Simulation summary

Crystal, Symmetry, System, Functional, Remark, Work function [eV]
Ca₂Au₂Al, -, "slab cut parallel to the (100) plane, ≈15-Å-thick layer with the outermost Au substituted by Ag, indices in the ordered crystal's lattice basis", DFT-PBEsol, -, 2.91
hexagonal Ru₄Rh₃(0001), "P6₃/m, #176", film thickness 4.3 Å, DFT (LDA), -, 5.20
VPt3Zn2, -, "(110) film, about 8 Å thick ({110} on the underlying tetragonal axes), with Au for the outermost Pt", DFT-PBEsol, -, 4.90
HfS, I41md, "(110) surface, 13.1 Å film", DFT-PBEsol, -, 2.98
orthorhombic NbPtSi(110), "Pnma, #62", film thickness 8.2 Å, hybrid DFT (HSE06), -, 4.37
tetragonal TaRh₂Ni(100), "I4/mmm, #139", film thickness 5.8 Å, DFT-PBEsol, -, 4.64
orthorhombic LaRhIn₂(001), "Cmcm, #63", film thickness 11.9 Å, r2SCAN+SOC, -, 4.01
NiCu3Al3, R3m, "(11-20) surface, 6.7 Å film", DFT (r2SCAN), -, 4.52
WAl, -, "slab cut parallel to the (001) plane, ~12 Å slab cut parallel to {100} of the cubic parent structure, with Cu occupying the outermost Al sites", DFT-PBEsol, -, 4.78
Sc3Rh2PdGa3, P-62m, "(10-10) surface, 18.6 Å film", r2SCAN+SOC, -, 3.87
monoclinic Au₅Zn₂(100), "C2/c, #15", film thickness 12.7 Å, DFT-PBEsol, -, 4.88
tetragonal Ir₂AuSi₂(101), "I4/mmm, #139", film thickness 10.4 Å, hybrid DFT (HSE06), -, 4.60
monoclinic Zr₂VN₂(110), "C2/m, #12", film thickness 8.2 Å, DFT (LDA), -, 3.16
cubic MgRuNiAl(110), "F-43m, #216", film thickness 12.6 Å, r2SCAN+rVV10, -, 4.45
rhombohedral Sr₄S₃(10-11), "R-3m, #166", film thickness 3.6 Å, rev-vdW-DF2, -, 2.62
tetragonal Fe₄Co₃Pd(100), "I4/mmm, #139", film thickness 3.8 Å, HISS, doubtful, 4.25
tetragonal SrAuAs(100), "I4₁md, #109", film thickness 8.8 Å, hybrid DFT (HSE06), doubtful: this k-mesh is coarse for a metal, 3.09
La6In2N, -, "(111) film, about 12 Å thick (on the ordered crystal's own axes), with Ga for the outermost In", DFT (r2SCAN), -, 2.88
Hf₂PtAu, -, "slab cut parallel to the (001) plane, ≈13-Å-thick layer with the outermost Hf substituted by Zr, indices in the ordered crystal's lattice basis", DFT-PBEsol, -, 3.09
tetragonal BaSr₂Zn(110), "P4/mmm, #123", film thickness 8.4 Å, DFT (r2SCAN), -, 2.47
Y2Pt6Al, -, "(001) film, about 12 Å thick (on the ordered crystal's own axes), with Pd for the outermost Pt", DFT (r2SCAN), -, 4.23
pyrite-type rhodium dioxide(110), -, film thickness 5.1 Å, DFT (r2SCAN), -, 5.81
rhombohedral Pd₃Se₂(0001), "R32, #155", film thickness 13.0 Å, DFT (r2SCAN), doubtful, 5.27
AgCu4, P4/mmm, "(110) surface, 7.6 Å film", DFT (r2SCAN), -, 4.49
tetragonal Y₄PtIn₃(110), "P4/mmm, #123", film thickness 10.0 Å, hybrid DFT (HSE06), -, 3.42
tetragonal HfV₂WN₂(110), "P4mm, #99", film thickness 6.5 Å, DFT (r2SCAN), -, 3.78
rhombohedral AuAg₄(10-11), "R-3m, #166", film thickness 7.4 Å, HSE12s, -, 4.20
orthorhombic TaRh₂(001), "Cmcm, #63", film thickness 7.8 Å, HISS, -, 4.62
Y₃Sc₂, -, "slab cut parallel to the (001) plane, thickness ≈ 8 Å, indexed as {11-21} in the underlying hexagonal cell, La substituted for the outermost Sc", HSE12s, -, 2.80
orthorhombic Ba₂CuO₃(100), "Immm, #71", film thickness 3.8 Å, hybrid DFT (HSE06), doubtful, 1.53
La3Si2C2, I4/mmm, "(100) surface, 9.5 Å film", hybrid DFT (HSE06), -, 3.20
monoclinic Nb₂Se(100), "C2/m, #12", film thickness 20.8 Å, DFT (r2SCAN), -, 3.92